(100)-oriented WGeAs surface [C2/m, no. 12], 12.0 Å slab by BEEF-vdW (remark: doubtful: it includes the strain energy of another functional's geometry) → surface formation energy 1.6 J m⁻²
Zr3Pd5 [P4/mmm, no. 123], neutral Pd-site vacancy (site 1 of 3), simulation box of 32 atoms by r2SCAN+SOC → electronic DOS in a window of about ±0.4 eV centered on the Fermi energy 0.561 states/eV per atom
cristobalite-type PNO [I212121, no. 24], neutral P-site vacancy, 48-atom cell, chemical potentials of the pure elements by hybrid DFT (HSE06) → formation energy 9.7 eV
Cd5HgS3Se3 [Cm, no. 8] by DD-r2SCANH → theoretical largest Eg near the Fermi energy 1.837 eV, theoretical E_gap (HOMO-LUMO) 1.837 eV
Mg2Ag3In [Cmmm], (010) surface, 13.9 Å film by DFT (PBEsol) → WF 4.2 eV
YHOSe [P21/m], (010) surface, 5.9 Å film by HISS → theoretical E_gap 3.6 eV
AgVF6 [R-3, no. 148], Au replacing Ag, 1/4 substitution by DFT (r2SCAN) (remark: doubtful) → lattice parameter c 14.58 Å
(100)-oriented Co3Pt4Ni surface [I4/mmm, no. 139], 3.8 Å slab by hybrid DFT (HSE06) → theoretical E_gap 0.0 eV
La14InAl [P4/mmm] by DFT (r2SCAN) → electronic DOS in a window of about ±0.4 eV centered on the Fermi energy 1.319 states/eV per atom
(100)-oriented PtCu2Al surface [I-4m2, no. 119], 3.7 Å slab by HISS → theoretical E_gap 0.0 eV
(100)-oriented HfRhPtIn surface [I-4m2, no. 119], 4.2 Å slab by HSEsol+SOC (remark: doubtful: it includes the strain energy of another functional's geometry) → surface formation energy 1.9 J m⁻²
CsBeCl3 [C2/m, no. 12] by hybrid DFT (HSE06) → theoretical E_gap 7.0 eV
W3FeS4 [P-1] by PBEsol+DMFT → theoretical E_gap 0.0 eV
Hf4Cr2CN5 [P-3m1, no. 164] by DFT (r2SCAN) → cell parameter a 3.164 Å, lattice parameter c 15.16 Å
(100)-oriented Rh3Pt surface [I4/mmm, no. 139], 9.5 Å slab by HISS → WF 5.5 eV
Pd3Bi2S2 [I213, no. 199] by DFT (PBEsol) → electronic DOS in a window of about ±0.4 eV centered on the Fermi energy 0.283 states/eV per atom